DFT results

SnGeSe₂ (Pmc2₁, orthorhombic), 2D sheet, 3 layers by HSE06@PBE => calculated electronic band gap 1.04 eV
Si₂CGe (P3m1, trigonal), neutral Ge vacancy, under +2% of biaxial strain in the (0001) plane (on the ordered crystal's own axes), 36-atom cell, from the pure elements by PET-MAD-S 1.6 (machine-learned potential) => energy of formation 3.45 eV